| Compound | Symmetry | Case | Functional | Remark | Result |
|---|---|---|---|---|---|
| Ba2PtGa | R3m, no. 160 | - | PET-OMAD-S (machine-learned potential) | - | elastic constant C11 40.51 GPa; elastic constant C12 21.13 GPa; elastic constant C13 -0.28 GPa; elastic constant C33 0.07 GPa; elastic constant C44 -0.01 GPa |
| (11-20)-oriented MoAs surface | P-6m2, no. 187 | film thickness 10.0 Å | GGA-PBEsol | - | density of states within about 0.2 eV of the Fermi level 0.889 states/eV per atom |
| PdAu9Ag2 | P4/mmm | neutral Pd-on-Ag antisite, 24-atom cell, from the pure elements | PET-OMat-S (machine-learned potential) | - | formation energy -0.2 eV |
| (001)-oriented WNiSi surface | Pnma, no. 62 | film thickness 3.5 Å | r2SCAN+rVV10 | doubtful: it includes the strain energy of another functional's geometry | surface energy 2.8 J/m² |